crystal & space group & system & method & E$_f$ [eV per atom] & experiment \\
\hline
Sr2AuH6 & I4/mmm & - & DFT (PBEsol) & -0.46 & - \\
FeTiBr$_2$F$_5$ & #65 & - & r2SCAN+U & -2.53 & - \\
lithium orthomolybdate & #82 & - & HSE06 hybrid DFT & -2.14 & Li2MoO4 (R-3): formation enthalpy -363.36 kcal/mol (298 K) \\
Li5Fe3S7 & R3 & - & r2SCAN+rVV10 & -0.98 & - \\
EuGeO$_3$ & #221 & - & r2SCAN meta-GGA & -2.43 & - \\
KAgBi2O4 & C2 & - & r2SCAN meta-GGA & -1.12 & - \\
Mn$_2$Ni$_2$GeSb & #115 & - & r2SCAN meta-GGA & -0.30 & - \\
BaPt$_2$As$_2$ & #11 & no spin & r2SCAN meta-GGA & -0.86 & - \\